DFT results

According to r²SCAN on HSE06 geometries, a pair made of Ga at the In position and Mo at the In position in bixbyite In2O3 (Ia-3) (charge +2, spin 1/2, on the In site with 6 O at a mean 2.19 Å and the In site with 6 O at a mean 2.19 Å, about C1 symmetry, nucleus: In with 6 O at 2.14 to 2.34 Å, 3.39 Å from the atom with the most spin) (remark: the isotropic part lacks core polarization) has an isotropic ¹¹⁵In hyperfine coupling a of 77.8 MHz and an axial ¹¹⁵In hyperfine coupling b (A∥ = a + 2b) of 0.95 MHz.
At the PBEsol on HSE06 geometries level, a pair made of W at the In position and Zn on the Ga site in InGaZnO4 (P2/m) (Ga and Zn ordered in rows, charge +1, spin 1/2, on the In site with 6 O at a mean 2.19 Å, about C1 symmetry, nucleus: In with 6 O at 2.14 to 2.31 Å, 3.34 Å from the atom with the most spin, mean of 2 alike) (remark: the isotropic part lacks core polarization) shows an isotropic ¹¹⁵In hyperfine coupling a of 663 MHz and an axial ¹¹⁵In hyperfine coupling b (A∥ = a + 2b) of 5.43 MHz.
At the HSE06 level, As at the In position in zincblende InP (charge +1, spin 1/2, about Td symmetry, nucleus: In with 4 P at 2.55 to 2.61 Å, 2.61 Å from the atom with the most spin, mean of 12 alike) (remark: the isotropic part lacks core polarization) shows an isotropic ¹¹⁵In hyperfine coupling a of -10.9 MHz and an axial ¹¹⁵In hyperfine coupling b (A∥ = a + 2b) of 1.57 MHz.
According to DD-PBE0 on HSE06 geometries, In on Si's site next to S on Si's site in diamond cubic Si (Fd-3m) (charge 0, spin 1/2, about C3v symmetry, nucleus: In with 3 Si at 2.52 Å and 1 S at 2.69 Å, part of the defect, 3.99 Å from the atom with the most spin) (remark: probably depends on the cell's size; the isotropic part lacks core polarization) has an isotropic ¹¹⁵In hyperfine coupling a of 14.7 MHz and an axial ¹¹⁵In hyperfine coupling b (A∥ = a + 2b) of 5.80 MHz.